Crystal  Symmetry  Functional  Result
La4GeSb2  I-42d, No. 122  r²SCAN+rVV10  Fermi-level DOS including spin-orbit effects 0.92 per eV per atom
LiGdW2O8 (lithium gadolinium tungstate)  P-1, No. 2  DFT (r2SCAN)  formation energy relative to the convex hull 0.0 meV atom⁻¹; cohesion energy 6.41 eV/atom; ρ_calc 7.27 g/cc; ΔHf (incl. SOC) -2.712 eV/atom